Al5W (P6322), oxygen in an interstitial position paired with an aluminum vacancy, Al vacancy at the 6g site by PBEsol + defect scattering theory (remark: not checked against measurements; only the initial slope, as a whole at.% may add far less) → residual resistivity in the dilute limit (averaged over directions) 20.2 μΩ cm per at.%
Al4Ca (I4/mmm), oxygen in an interstitial position paired with a calcium vacancy by PBEsol + defect scattering theory (remark: not checked against measurements) → residual resistivity in the dilute limit (averaged over directions) 32.7 μΩ cm per at.%
Al3Ti (I4/mmm), oxygen in an interstitial position paired with an aluminum vacancy, vacancy on the 4d Al site, in a hole beside the vacant site, D022 structure by PBEsol + defect scattering theory (remark: not checked against measurements) → residual resistivity in the dilute limit (averaged over directions) 25.4 μΩ cm per at.%
Al3Zr (I4/mmm), nitrogen in an interstitial position paired with an aluminum vacancy, V_Al on Wyckoff 4e, D0_23-type by RPBE + defect scattering theory (remark: not checked against measurements) → residual resistivity in the dilute limit (averaged over directions) 38.4 μΩ cm per at.%
Al2Ti (Cmmm), carbon in an interstitial position paired with a titanium vacancy, axes labelled so that a is shorter than b by PBEsol + defect scattering theory (remark: not checked against measurements) → residual resistivity in the dilute limit (averaged over directions) 49.2 μΩ cm per at.%
CoSi2 (Fm-3m), added S atom, kick-out configuration on an Co site by LAK + defect scattering theory (remark: not checked against measurements; less reliable, as a host atom has left its site; probably only metastable against splitting into two defects) → residual resistivity in the dilute limit 21.9 μΩ cm per at.%
Al3Pt2 (P-3m1), nitrogen in an interstitial position, with one Pt atom displaced off-site by r²SCAN + defect scattering theory (remark: not checked against measurements; less reliable, as a host atom has left its site; spin-orbit coupling would change it) → residual resistivity in the dilute limit (averaged over directions) 43.8 μΩ cm per at.%, residual resistivity in the dilute limit (along a) 32.7 μΩ cm per at.%, residual resistivity in the dilute limit (along c) 66.1 μΩ cm per at.%
Al3Pd2 (P-3m1), O at a vacancy of Pd near Pd on Al's site, replacing one 1a Al atom by PBEsol + defect scattering theory (remark: not checked against measurements; less reliable, as a host atom has left its site; probably only metastable against splitting into two defects) → residual resistivity in the dilute limit (averaged over directions) 35.4 μΩ cm per at.%
Al3Zr4 (P6/mmm), oxygen in an interstitial position paired with a zirconium vacancy, one Zr removed from the 2d site by LAK + defect scattering theory (remark: not checked against measurements; only metastable, as the same atoms are lower as a pair) → residual resistivity in the dilute limit (averaged over directions) 56.0 μΩ cm per at.%
Al2Pt (Fm-3m), added C atom, kick-out configuration on an Pt site by RPBE + defect scattering theory (remark: not checked against measurements; less reliable, as a host atom has left its site; another form has nearly the same energy) → residual resistivity in the dilute limit 17.5 μΩ cm per at.%
Al6Re (Cmcm), oxygen in an interstitial position paired with an aluminum vacancy, Al vacancy, Wyckoff position 8f by LAK + defect scattering theory (remark: not checked against measurements; only the initial slope, as a whole at.% may add far less; only metastable, as the same atoms are lower as a pair) → residual resistivity in the dilute limit (averaged over directions) 67.1 μΩ cm per at.%
Ti5Si3 (P63/mcm), interstitial N next to a vacancy of Ti, vacancy on the 4d Ti site by RPBE + defect scattering theory (remark: not checked against measurements; only the initial slope, as a whole at.% may add far less; only metastable, as the same atoms are lower as a pair) → residual resistivity in the dilute limit (averaged over directions) 110 μΩ cm per at.%